Simulation summary

Formula & Symmetry & Theory & Result \\
\hline
Bi$_{4}$Sc$_{2}$Sr$_{3}$ & C2/m, No. 12 & r2SCAN+rVV10 & nearest neighbours (Sc–Bi) 2.79 Å; nearest neighbours (Sr–Bi) 3.33 Å \\
Ru$_{6}$MnNb$_{5}$ & Immm, No. 71 & DFT-r2SCAN & nearest neighbours (Nb–Ru) 2.66 Å; nearest neighbours (Mn–Ru) 2.69 Å \\
Ca$_{6}$As$_{2}$N & P2$_{1}$/c, No. 14 & r2SCAN+rVV10 & nearest neighbours (Ca–N) 2.38 Å; nearest neighbours (Ca–As) 2.93 Å \\
Al$_{6}$CrZr & P4/mmm, No. 123 & DFT-r2SCAN & nearest neighbours (Al–Al) 2.76 Å; nearest neighbours (Cr–Al) 2.76 Å; nearest neighbours (Zr–Al) 2.76 Å \\
Co$_{3}$Fe & P2/m, No. 10 & DFT-r2SCAN & nearest neighbours (Co–Co) 2.42 Å; nearest neighbours (Fe–Co) 2.42 Å \\
ZnMg$_{3}$S$_{4}$ & P$\bar{4}$3m, No. 215 & DFT-r2SCAN & nearest neighbours (Zn–S) 2.36 Å; nearest neighbours (Mg–S) 2.44 Å \\
C$_{4}$H$_{10}$Cl$_{2}$GaN & P2$_{1}$/c, No. 14 & r2SCAN+rVV10 & nearest neighbours (N–H) 1.03 Å; nearest neighbours (H–C) 1.09 Å; nearest neighbours (N–C) 1.51 Å; nearest neighbours (N–Ga) 1.98 Å; nearest neighbours (Ga–Cl) 2.15 Å \\
C$_{8}$H$_{13}$I$_{2}$NO & P2$_{1}$, No. 4 & r2SCAN+rVV10 & nearest neighbours (H–N) 1.04 Å; nearest neighbours (C–H) 1.08 Å; nearest neighbours (C–O) 1.23 Å; nearest neighbours (C–I) 2.09 Å; nearest neighbours (H–I) 2.48 Å \\
PtPdSc$_{2}$ & Fm$\bar{3}$m, No. 225 & DFT-r2SCAN & nearest neighbours (Sc–Pd) 2.85 Å; nearest neighbours (Sc–Pt) 2.85 Å \\
CrCsP$_{2}$OS$_{6}$ & C2, No. 5 & r2SCAN+rVV10 & nearest neighbours (P–O) 1.66 Å; nearest neighbours (P–S) 1.95 Å; nearest neighbours (Cr–S) 2.30 Å; nearest neighbours (Cs–S) 3.49 Å \\
LiCrV(PO4)2(OH)2 & P1 & r2SCAN+U & nearest neighbours (H–O) 0.98 Å; nearest neighbours (P–O) 1.51 Å; nearest neighbours (V–O) 1.86 Å; nearest neighbours (Li–O) 1.90 Å; nearest neighbours (Cr–O) 1.93 Å \\
InPtRu$_{2}$Sc$_{4}$ & R$\bar{3}$m, No. 166 & DFT-r2SCAN & nearest neighbours (Sc–Pt) 2.75 Å; nearest neighbours (Sc–Ru) 2.80 Å; nearest neighbours (Sc–In) 2.89 Å \\
Fr2MgH4 & I4/mmm & DFT-r2SCAN & nearest neighbours (Mg–H) 1.92 Å; nearest neighbours (Fr–H) 3.09 Å \\
Ta$_{3}$PbS$_{6}$ & P6$_{3}$/mcm, No. 193 & DFT-r2SCAN & nearest neighbours (Ta–S) 2.47 Å; nearest neighbours (Pb–S) 2.93 Å \\
C$_{22}$H$_{16}$N$_{2}$O$_{8}$ & P$\bar{1}$, No. 2 & r2SCAN+rVV10 & nearest neighbours (H–O) 1.06 Å; nearest neighbours (H–N) 1.07 Å; nearest neighbours (C–H) 1.08 Å; nearest neighbours (C–O) 1.23 Å; nearest neighbours (C–C) 1.35 Å \\
CuPd$_{14}$Te & Amm2, No. 38 & DFT-r2SCAN & nearest neighbours (Pd–Cu) 2.70 Å; nearest neighbours (Pd–Te) 2.70 Å; nearest neighbours (Pd–Pd) 2.72 Å \\
Pd$_{14}$NiMg & Amm2, No. 38 & DFT-r2SCAN & nearest neighbours (Ni–Pd) 2.66 Å; nearest neighbours (Mg–Pd) 2.69 Å; nearest neighbours (Pd–Pd) 2.72 Å \\
Ti$_{2}$Li$_{3}$NaO$_{6}$ & C2/m, No. 12 & DFT-r2SCAN & nearest neighbours (Ti–O) 1.94 Å; nearest neighbours (Li–O) 2.07 Å; nearest neighbours (Na–O) 2.23 Å \\
Na2CdZn2O4 & C2/m & DFT-r2SCAN & nearest neighbours (Zn–O) 1.90 Å; nearest neighbours (Cd–O) 2.31 Å; nearest neighbours (Na–O) 2.36 Å \\
Ir$_{3}$MoZr$_{4}$ & I4/mmm, No. 139 & DFT-r2SCAN & nearest neighbours (Zr–Ir) 2.85 Å; nearest neighbours (Zr–Mo) 2.85 Å \\
In$_{2}$Zn$_{2}$Sr & I4/mmm, No. 139 & DFT-r2SCAN & nearest neighbours (Zn–In) 2.71 Å; nearest neighbours (Sr–In) 3.54 Å \\
HgSeCl & P$\bar{1}$, No. 2 & r2SCAN+rVV10 & nearest neighbours (Se–Se) 2.38 Å; nearest neighbours (Hg–Cl) 2.50 Å \\
Mn2NiAl & I-4m2 & DFT-r2SCAN & nearest neighbours (Mn–Al) 2.57 Å; nearest neighbours (Mn–Mn) 2.57 Å; nearest neighbours (Mn–Ni) 2.57 Å \\
Ba$_{2}$NpO$_{10}$P$_{2}$ & C2/m, No. 12 & DFT-r2SCAN & nearest neighbours (P–O) 1.51 Å; nearest neighbours (Np–O) 1.77 Å; nearest neighbours (Ba–O) 2.65 Å \\
CuSr$_{2}$NSe & P4/mmm, No. 123 & DFT-r2SCAN & nearest neighbours (Cu–N) 1.89 Å; nearest neighbours (Sr–N) 2.65 Å; nearest neighbours (Sr–Se) 3.25 Å \\
Al$_{2}$AuTc & P4/mmm, No. 123 & DFT-r2SCAN & nearest neighbours (Au–Al) 2.67 Å; nearest neighbours (Tc–Al) 2.67 Å \\
AuNa$_{3}$Ge$_{4}$ & Pmmn, No. 59 & DFT-r2SCAN & nearest neighbours (Ge–Ge) 2.58 Å; nearest neighbours (Au–Ge) 2.61 Å; nearest neighbours (Na–Au) 2.89 Å \\
RhFeGe$_{2}$ & Pmc2$_{1}$, No. 26 & DFT-r2SCAN & nearest neighbours (Rh–Ge) 2.42 Å; nearest neighbours (Fe–Ge) 2.45 Å \\
Y6Ge3AsS2 & C2/m & DFT-r2SCAN & nearest neighbours (Y–S) 2.85 Å; nearest neighbours (Y–Ge) 2.87 Å; nearest neighbours (Y–As) 2.88 Å \\
Ga$_{3}$V$_{5}$ & I$\bar{4}$m2, No. 119 & DFT-r2SCAN & nearest neighbours (V–Ga) 2.59 Å; nearest neighbours (V–V) 2.59 Å \\
RhWTa$_{2}$ & P4/mmm, No. 123 & DFT-r2SCAN & nearest neighbours (Ta–W) 2.76 Å; nearest neighbours (Ta–Rh) 2.78 Å \\
Zn$_{2}$YBaGe$_{2}$ & P6$_{3}$/mmc, No. 194 & DFT-r2SCAN & nearest neighbours (Zn–Ge) 2.46 Å; nearest neighbours (Y–Zn) 3.12 Å; nearest neighbours (Ba–Ge) 3.54 Å \\